* Al-doped a-Ni$_{0.50}$Si$_{0.50}$/Si contact (sample 1, dopant on Si site 1 in plane 2, with 4 Si neighbors): PET-MAD (a learned potential, unrelaxed) segregation energy relative to the bulk -0.15 eV